First-principles data

r2SCAN+U predicts that La2Mn2O7 in Fd-3m has an electrons per atom (filled shells, O 2p) of 4.8 and a band centre from the valence band top (filled shells, O 2p) of -2.01 eV. r²SCAN gives trigonal HgVAsO$_{6}$ in P312 an electron mass (in the ab plane) of 0.75 m_e and an electron mass (along c) of 7.0 m_e. r2SCAN+U+rVV10 gives KCdMnCl6 in C2/c a nearest neighbours (Mn–Cl) of 2.32 Å, a nearest neighbours (Cd–Cl) of 2.52 Å and a nearest neighbours (K–Cl) of 3.05 Å. r2SCAN+U gives monoclinic Fe(VO)$_{2}$(PO$_{4}$)$_{2}$ in P2$_{1}$/c a volume of 11.5 Å³ per atom. r2SCAN+rVV10 gives rhombohedral cesium sodium bismuth chloride in R-3 an electron mass (in the ab plane) of 0.66 m_e and an electron mass (along c) of 0.73 m_e. r²SCAN predicts that monoclinic La-Sn compound La$_{5}$Sn$_{2}$ in C2/c has a formation energy of -0.58 eV per atom. r²SCAN predicts that orthorhombic Hf-Ga compound HfGa$_{2}$ in Imma has an absorption of a small sphere in water (400 to 700 nm) of 10 μm²/μm³ and an absorption of a small sphere in water (700 to 1350 nm) of 4.0 μm²/μm³. r²SCAN predicts that Ta3Nb in P4/mmm has an interband ε2 (0.5 eV) of 12, an interband ε2 (0.75 eV) of 5.9, an interband ε2 (1 eV) of 6.4, an interband ε2 (1.25 eV) of 7.9, an interband ε2 (1.5 eV) of 7.9 and an interband ε2 (2 eV) of 7.1.